Calculated properties

[GGA-PBE] Zr2GaBi (010) surface in Amm2, 5.9-Å-thick slab (remark: doubtful: it includes the strain energy of another functional's geometry): surface energy = 1.39 J/m2
[r²SCAN] B20 rhodium germanide (001) surface in P213, 7.3-Å-thick slab (remark: doubtful: it includes the strain energy of another functional's geometry): surface energy = 1.17 J/m2
[GGA-PBEsol] TiVSi4 in Amm2, (010) surface, 5.2 Å film (remark: doubtful: it includes the strain energy of another functional's geometry): surface energy = 2.14 J/m2
[GGA-PBE] ordered In0.5Ga0.5Sb (11-20) surface in P3m1, 8.9-Å-thick slab (remark: doubtful: it includes the strain energy of another functional's geometry): surface energy = 0.33 J/m2
[GGA-PBE] ordered Ba0.5Sr0.5O (11-20) surface in R-3m, 5.7-Å-thick slab: surface energy = 1.07 J/m2
[GGA-PBE] PtNiGe2 in P21/m, (010) surface, 7.2 Å film (remark: doubtful: it includes the strain energy of another functional's geometry): surface energy = 1.27 J/m2
[PET-OMat-S (machine-learned potential)] ScGaAlN3 (010) surface in Imm2, 4.4-Å-thick slab: surface energy = 0.87 J/m2
[GGA-PBEsol] TaReS2Te2 (110) surface in Imm2, 10.2-Å-thick slab: surface energy = 0.59 J/m2